First-principles data

- Ca$_{2}$Zn$_{4}$GeSi$_{3}$ in P-4m2, neutral $\mathrm{Va_{Zn}}$ defect (site 1 of 3), periodic cell with 30 atoms: PBEsol density of states within about 0.4 eV of the Fermi energy 0.245 states/eV per atom
- Fe2Ni7 in P-31m: PBEsol density of states within about 0.4 eV of the Fermi energy 1.111 states/eV per atom, spin polarisation of the electronic states near the Fermi level -55.92 %, maximum spin magnetic moment on a single atom 2.634 μB
- TiNi$_{2}$Cu in P4/mmm, $\mathrm{Pt_{Ni}}$ defect, with 6.25% platinum: r2SCAN-L density of states within about 0.4 eV of the Fermi energy 0.525 states/eV per atom
- Y$_{4}$Bi$_{3}$ in I-43d, $\mathrm{Cd_{Bi}}$ defect, site fraction 1/12: PBEsol density of states within about 0.4 eV of the Fermi energy 0.911 states/eV per atom
- SrMg$_{4}$Y$_{3}$ in P4/mmm, $\mathrm{Ag_{Mg}}$ defect, site fraction 1/16: PBEsol density of states within about 0.4 eV of the Fermi energy 0.996 states/eV per atom
- Ca$_{2}$Pd$_{9}$Bi in P4/mmm: LDA density of states within about 0.4 eV of the Fermi energy 0.700 states/eV per atom
- SrPdRhGe$_{2}$ in P4/nmm, neutral $\mathrm{Ge_{Pd}}$ defect, periodic cell with 30 atoms: r2SCAN+SOC density of states within about 0.4 eV of the Fermi energy 0.358 states/eV per atom
- PtNiGe in P4/nmm: PBEsol density of states within about 0.4 eV of the Fermi energy 0.233 states/eV per atom